[PW91] Ge [Ia-3] (remark: doubtful: it includes the strain energy of another functional's geometry): energy relative to the lonsdaleite structure = 122.1 meV/atom